Computed values

Crystal & Space group & Case & Theory & Result \\
\hline
BiO$_{19}$Ta$_{7}$ & P$\bar{6}$c2, #188 & at T = 300 K & r²SCAN & thermal-conductivity-weighted median phonon group velocity 2.7 km s⁻¹ \\
strontium metaborate & Pbcn, #60 & at T = 300 K & r²SCAN & median speed of the phonons responsible for heat conduction along the hardest heat-flow direction 2.0 km s⁻¹; median lifetime of the phonons responsible for heat conduction along the hardest heat-flow direction 10 ps \\
palladium(II) fluorosulfate & P$\bar{3}$, #147 & at T = 300 K & r²SCAN+rVV10 & median speed of the phonons responsible for heat conduction along the hardest heat-flow direction 1.2 km s⁻¹; median lifetime of the phonons responsible for heat conduction along the hardest heat-flow direction 11 ps \\
RbCr3O8 & C2/m & at 300 K & r²SCAN+U & median speed of the phonons responsible for heat conduction along the hardest heat-flow direction 1.6 km s⁻¹; median lifetime of the phonons responsible for heat conduction along the hardest heat-flow direction 4.5 ps \\
pilsenite (Bi4Te3) & R-3m & at 300 K & r²SCAN+rVV10 & median speed of the phonons responsible for heat conduction along the hardest heat-flow direction 0.64 km s⁻¹ \\
GaH$_{5}$Sr & Pnma, #62 & at T = 300 K & r²SCAN & median phonon group velocity (heat-carrying modes, κ$_{max}$ direction) 1.8 km s⁻¹; median phonon lifetime (heat-carrying modes, κ$_{max}$ direction) 4.3 ps \\
MgO$_{7}$Se$_{2}$ & P$\bar{1}$, #2 & at T = 300 K & r²SCAN & median phonon group velocity (heat-carrying modes, κ$_{max}$ direction) 1.9 km s⁻¹; median phonon lifetime (heat-carrying modes, κ$_{max}$ direction) 7.1 ps \\
α-europium(II) metaborate & - & at T = 300 K & r²SCAN & median speed of the phonons responsible for heat conduction along the hardest heat-flow direction 1.6 km s⁻¹ \\